First-principles data

Cr2MoO6 in P42/mnm by r2SCAN+U, at 300 K with vibrations => V(300 K) from r2SCAN+U including phonons 10.41 Å^3/atom
Cd1 Ni2 Pr2 in No. 127 by r2SCAN with the coupling to phonons => electronic heat capacity coefficient γ_el (r2SCAN functional) 10.80 mJ/(mol K²)
(10-12)-oriented Hf2 N4 Ti3 surface in No. 164 by r2SCAN => γ_surf 2.07 J/m2
Ge1 In4 Nd3 in No. 140, ISPIN = 1 by r2SCAN => cell volume per atom 26.8 Å^3/atom